- monoclinic Ga2K2As2O (C2/m): r²SCAN distance between the nearest gallium and oxygen atoms 1.88 Å, distance between the nearest gallium and arsenic atoms 2.49 Å, distance between the nearest potassium and oxygen atoms 2.91 Å
- monoclinic Zn3Rh2Sr2 (C2/m): r²SCAN distance between the nearest rhodium and zinc atoms 2.56 Å, distance between the nearest strontium and rhodium atoms 3.03 Å
- LiTmO2 (Pnma): r²SCAN distance between the nearest lithium and oxygen atoms 1.90 Å, distance between the nearest thulium and oxygen atoms 2.16 Å
- cubic Pd4Ca3Ge4 (I-43m): r²SCAN distance between the nearest palladium and germanium atoms 2.35 Å, distance between the nearest calcium and germanium atoms 3.15 Å
- monoclinic ThCs2S3 (C2/m): r2SCAN+rVV10 distance between the nearest thorium and sulfur atoms 2.82 Å, distance between the nearest cesium and sulfur atoms 3.28 Å
- triclinic C14H13Cl2NO3 (P-1): r2SCAN+rVV10 distance between the nearest carbon and chlorine atoms 1.74 Å
- monoclinic OsRbCs2O4 (C2): r²SCAN distance between the nearest osmium and oxygen atoms 1.79 Å, distance between the nearest rubidium and oxygen atoms 2.89 Å, distance between the nearest cesium and oxygen atoms 2.95 Å
- orthorhombic Ga8Pd3Y3 (Immm): r²SCAN dNN(Ga–Ga) 2.53 Å, distance between the nearest palladium and gallium atoms 2.55 Å, distance between the nearest yttrium and gallium atoms 3.07 Å, distance between the nearest yttrium and palladium atoms 3.07 Å
- monoclinic PaIn2BaBr8 (P2/m): r2SCAN+rVV10 distance between the nearest protactinium and bromine atoms 2.76 Å, distance between the nearest indium and bromine atoms 3.11 Å, distance between the nearest barium and bromine atoms 3.21 Å
- BaCaB2O5 (P21/c): r²SCAN distance between the nearest boron and oxygen atoms 1.35 Å, distance between the nearest calcium and oxygen atoms 2.32 Å, distance between the nearest barium and oxygen atoms 2.62 Å
- cubic CoMnVTi (F-43m): r²SCAN distance between the nearest titanium and cobalt atoms 2.52 Å, distance between the nearest titanium and manganese atoms 2.52 Å, distance between the nearest vanadium and manganese atoms 2.52 Å
- orthorhombic CuPd2Ba2 (Immm): r²SCAN distance between the nearest palladium and copper atoms 2.69 Å, distance between the nearest barium and palladium atoms 3.27 Å
- triclinic C12H16ClCuN4O5 (P-1): r2SCAN+rVV10 distance between the nearest hydrogen and carbon atoms 1.08 Å, distance between the nearest carbon and oxygen atoms 1.14 Å, distance between the nearest nitrogen and carbon atoms 1.34 Å, distance between the nearest oxygen and chlorine atoms 1.44 Å, distance between the nearest copper and carbon atoms 1.77 Å
- cubic Zr3LaBa4O12 (Im-3m): r²SCAN distance between the nearest zirconium and oxygen atoms 2.02 Å, distance between the nearest lanthanum and oxygen atoms 2.28 Å, distance between the nearest barium and oxygen atoms 3.04 Å
- cubic InAuTi (F-43m): r²SCAN distance between the nearest gold and indium atoms 2.72 Å, distance between the nearest titanium and gold atoms 2.72 Å
- trigonal MnMgPbCl6 (P-31c): r2SCAN+U+rVV10 distance between the nearest magnesium and chlorine atoms 2.50 Å, distance between the nearest manganese and chlorine atoms 2.53 Å, distance between the nearest lead and chlorine atoms 2.89 Å
- monoclinic SnZn2Cu6 (C2/m): r²SCAN distance between the nearest copper and zinc atoms 2.46 Å, dNN(Cu–Cu) 2.52 Å, distance between the nearest copper and tin atoms 2.64 Å
- monoclinic Tm2LaCs3Te6 (C2/m): r2SCAN+rVV10 distance between the nearest thulium and tellurium atoms 3.07 Å, distance between the nearest lanthanum and tellurium atoms 3.21 Å, distance between the nearest cesium and tellurium atoms 3.71 Å
- orthorhombic V2MgO6 (Amm2): r²SCAN distance between the nearest vanadium and oxygen atoms 1.57 Å, distance between the nearest magnesium and oxygen atoms 1.97 Å
- cubic AuPdZrSc (F-43m): r²SCAN distance between the nearest scandium and gold atoms 2.91 Å, distance between the nearest scandium and palladium atoms 2.91 Å, distance between the nearest zirconium and palladium atoms 2.91 Å
- orthorhombic Au5Pd6Hf (Cmmm): r²SCAN distance between the nearest palladium and gold atoms 2.77 Å, distance between the nearest hafnium and palladium atoms 2.78 Å
- tetragonal Al3CoSc4 (P4/mmm): r²SCAN distance between the nearest scandium and cobalt atoms 2.76 Å, distance between the nearest scandium and aluminum atoms 2.92 Å
- orthorhombic ZnCuF4 (Cmmm): r2SCAN+U distance between the nearest copper and fluorine atoms 1.90 Å, distance between the nearest zinc and fluorine atoms 1.96 Å
- orthorhombic In5PdNiSr (Imm2): r²SCAN distance between the nearest nickel and indium atoms 2.50 Å, distance between the nearest palladium and indium atoms 2.61 Å, distance between the nearest strontium and palladium atoms 3.54 Å
- tetragonal PdCo4Sc5 (P4/mmm): r²SCAN distance between the nearest scandium and cobalt atoms 2.69 Å, distance between the nearest scandium and palladium atoms 2.83 Å
- orthorhombic OsPaCsO6 (Imma): r²SCAN distance between the nearest osmium and oxygen atoms 1.87 Å, distance between the nearest protactinium and oxygen atoms 2.15 Å, distance between the nearest cesium and oxygen atoms 3.36 Å
- tetragonal Zr3Si2 (P4/mbm): r²SCAN dNN(Si–Si) 2.45 Å, distance between the nearest zirconium and silicon atoms 2.76 Å
- tetragonal ZnCu15 (P4/mmm): r²SCAN dNN(Cu–Cu) 2.52 Å, distance between the nearest copper and zinc atoms 2.54 Å
- monoclinic CuAs2O6 (C2/m): r2SCAN+U distance between the nearest arsenic and oxygen atoms 1.82 Å, distance between the nearest copper and oxygen atoms 1.97 Å
- tetragonal AuCu2SiSe4 (I-42m): r²SCAN distance between the nearest silicon and selenium atoms 2.30 Å, distance between the nearest copper and selenium atoms 2.40 Å, distance between the nearest gold and selenium atoms 2.59 Å
- triclinic C10H18CaO5 (P-1): r2SCAN+rVV10 distance between the nearest hydrogen and oxygen atoms 0.97 Å, distance between the nearest hydrogen and carbon atoms 1.09 Å, distance between the nearest carbon and oxygen atoms 1.25 Å, distance between the nearest calcium and oxygen atoms 2.33 Å
- cubic NiSi64 (P-43m): r²SCAN dNN(Si–Si) 2.35 Å, distance between the nearest nickel and silicon atoms 2.39 Å